{"formula": "K2Li2SeTe", "sg": "P4mm", "xc": "PET-MAD-S 1.6 (machine-learned potential)", "remark": "without LO-TO splitting", "highest zone-center phonon [cm-1]": 347}
{"formula": "HfTaSi2C4", "sg": "P3m1", "xc": "r2SCAN", "remark": "without LO-TO splitting", "highest zone-center phonon [cm-1]": 879}
{"formula": "F5 Fr2 Zn1", "sg": "P4/mmm", "case": "-1% axial strain in the [110] direction", "xc": "r2SCAN", "remark": "without LO-TO splitting", "highest zone-center phonon [cm-1]": 474}
{"formula": "Ca1 Hf1 O3", "sg": "R-3", "xc": "PBEsol", "remark": "without LO-TO splitting", "highest zone-center phonon [cm-1]": 655}